First-principles data

- V_O with added H near the a-Al$_{2}$O$_{3}$/a-SiO$_{2}$ interface, 0.5 Å from interface 1 on the amorphous SiO$_{2}$ side: r2SCAN (remark: one site in one model; a metastable level in HSE06; the defect moves or rebonds away from this site; includes a wider rearrangement of the stack; the same calculation in HSE06 missed its lab check) ε(0/-1) − E$_{VBM}$, a-Al$_{2}$O$_{3}$ 2.89 eV